Computed values

DFT (r2SCAN) gives an O atom (neighbours Ga at 1.85 Å (which has 5 O), Ga at 1.87 Å (5 O), Ga at 1.88 Å (3 O); 5.05 Å from the defect) at an O vacancy holding one H (charge 0; as H on metal; the missing O was bonded to 3 Ga; nearest metals Ga at 2.1 Å, Ga at 2.3 Å, Ga at 2.5 Å, Ga at 3.2 Å and In at 3.4 Å) in amorphous In-Ga oxide (In:Ga = 1:5) (remark: a learned potential made the glass; this form is never the stable one in HSE06) a l = 0 component of the spin population in the atom's PAW augmentation sphere of 0.003 electrons and an α minus β p-electron population in the atom's PAW sphere of 0.051 electrons.
DFT (r2SCAN) gives an H atom (neighbours Zn at 1.68 Å (which has 3 O), In at 1.98 Å (6 O); nearest O at 2.41 and 2.74 Å) at an O vacancy with one H 4.1 Å away (charge 0; as H on metal; the missing O was bonded to 2 In, 1 Ga and 1 Zn; the metals nearest to the vacant site are In at 1.9 Å, In at 2.1 Å, Zn at 2.2 Å, Ga at 3.3 Å and Ga at 3.4 Å) in amorphous InGaZnO₄ (a-InGaZnO₄) (remark: a learned potential made the glass; it may ionize in a larger cell; this form is never the stable one in HSE06) a l = 0 component of the spin population in the atom's PAW augmentation sphere of 0.004 electrons.
DFT (r2SCAN) gives an O atom (neighbours Zn at 1.88 Å (which has 2 O), Zn at 1.89 Å (4 O), Zn at 1.93 Å (4 O); 3.45 Å from the defect) at an O vacancy holding one H (charge 0; as H on metal; the missing O was bonded to 1 Ga and 3 Zn; nearest metals Ga at 2.0 Å, Zn at 2.0 Å, Zn at 2.5 Å, Zn at 2.5 Å and Zn at 2.8 Å) in non-crystalline Ga-Zn oxide of metal composition Ga:Zn = 1:2 (remark: a learned potential made the glass; this form is never the stable one in HSE06) a l = 0 component of the spin population in the atom's PAW augmentation sphere of 0.012 electrons and an α minus β p-electron population in the atom's PAW sphere of 0.111 electrons.
LAK on r2SCAN geometries gives an O atom (neighbours Ga at 1.83 Å (which has 3 O), Ga at 1.88 Å (4 O), In at 2.47 Å (6 O); 3.23 Å from the defect) at an O vacancy (charge +1; the missing O was bonded to 1 In and 2 Ga; nearest metals Ga at 1.8 Å, In at 2.0 Å, Ga at 2.2 Å, Zn at 3.0 Å and In at 3.2 Å) in amorphous In-Ga-Zn oxide (In:Ga:Zn = 2:3:1) (remark: a learned potential made the glass; this form is never the stable one in HSE06) a l = 0 component of the spin population in the atom's PAW augmentation sphere of 0.005 electrons and an α minus β p-electron population in the atom's PAW sphere of 0.053 electrons.